Calculated properties

rVV10 gives Sc2SnSe5 (space group P-1) a mean atomic volume of 27 Å³ per atom.
PET-OMat-S (machine-learned potential) gives BiGaCdSe (space group R3m) a G_VRH of 17.36 GPa, a polycrystalline Young's modulus (Hill) of 45.10 GPa, a c11 of 64.42 GPa, a c12 of 25.56 GPa, a c13 of 21.39 GPa and a c33 of 70.69 GPa.
r2SCAN predicts that SiGe9 (space group I-4m2) (+1.6% uniaxial strain along [110]) has a lowest optical phonon frequency at Γ (imaginary shown as negative) of 66.52 cm-1.
r2SCAN+SOC gives GaIn4P4Sb (space group Imm2) an E_f of -0.3 eV/atom.